Computed values

crystal & symmetry & theory & result \\
\hline
Al$_{6}$Ru$_{5}$Pt & Cmmm & LDA & density of states within about 0.4 eV of the Fermi energy 0.584 states/eV per atom \\
CBr3F3Si & C2/m & HSE06+D3 & electron effective mass 1.48 m₀ \\
Sc$_{6}$Se$_{5}$ & C2/m & HSE12s+SOC & density of states within about 0.4 eV of the Fermi energy 0.498 states/eV per atom \\
Sb4SeS2 & R-3m & LDA & volume per atom 25 Å³/atom \\
PdCoGeSi$_{3}$ & R3m & MACE-MPA-0 (machine-learned potential) & lowest zone-centre optic mode frequency (negative when imaginary) 74.99 cm-1 \\
Sn$_{6}$AuCu & R-3 & r²SCAN & density of states within about 0.2 eV of the Fermi energy 0.434 states/eV per atom \\
Al$_{4}$Ga$_{2}$N$_{3}$P$_{3}$ & Cm & PET-OMAD-S (machine-learned potential) & lowest zone-centre optic mode frequency (negative when imaginary) 84.88 cm-1 \\
SnTa & F-43m & MACE-MPA-0 (machine-learned potential) & formation energy from the elements 1.6 eV atom⁻¹ \\